DFT results

crystal  space group  system  functional  electron affinity [eV]
LiCl  P4₂/mnm, no. 136  (001) slab, 11.8 Å thick layer  PBEsol  1.63
LiNaSeO₄  I4̄, no. 82  (100) slab, 10.5 Å thick layer  HSE06  2.78
La₂OSe₂  Cmc2₁, no. 36  (110) slab, 16.1 Å thick layer  PBEsol  3.59
Na2UO4  Pbam  (100) surface, 8.5 Å film  HSE06  3.13